Within r2SCAN meta-GGA, cubic Sr4GeAs4 (P-43n, #218) is found to have a r2SCAN gap without the coupling of 1.08 eV.
rhombohedral HgSnF6 (R-3, #148) was studied in r2SCAN meta-GGA, where its r2SCAN gap without the coupling equals 3.17 eV.
tetragonal KGe2Cl5 (I4/mcm, #140) was studied in r2SCAN meta-GGA, where its r2SCAN gap without the coupling equals 2.83 eV.
Ge7Si9 (P1) was studied in r2SCAN meta-GGA, where its r2SCAN gap without the coupling equals 0.68 eV.
orthorhombic SnTe2 (tin ditelluride) (Ibam, #72) was studied in r2SCAN meta-GGA, where its r2SCAN gap without the coupling equals 0.16 eV.
CsZn2InCl8 (R-3) was studied in r2SCAN meta-GGA, where its r2SCAN gap without the coupling equals 3.13 eV.
triclinic Cs2LiNbS4 (P-1, #2) was studied in r2SCAN meta-GGA, where its r2SCAN gap without the coupling equals 2.78 eV.
Within r2SCAN meta-GGA, C3H12NNaO8P2 (P-1) is found to have a r2SCAN gap without the coupling of 5.61 eV.